When (Zn, Ag)-codoped CuGaSe2 (10^16 and 10^20.7 cm⁻³, respectively) annealed at 400 °C following growth at 950 °C with anion share 1, copper share 1 and a hydrogen partial pressure of 10^0 bar is calculated with HSE (33% exact exchange), the acceptor depth is 0.0408 eV.

When Pt2Al [No. 225] is calculated with PBE, the V/N is 16.5 Å³ per atom.

When magnesium-doped GaAs containing 50 mol% GaP, with a dopant concentration of 10^18.9 cm⁻³, after growth in 10^−2 bar of hydrogen at 1000 °C and anion share 0.8 followed by annealing at 500 °C is calculated with VASP (PBEsol) (remark: in holes, at the solubility limit), the log₁₀(doping limit/cm⁻³) is 19.71.

We ran PBE on the ZrGeTe (010) surface [No. 63] and found that its surface energy is 0.01 J m⁻².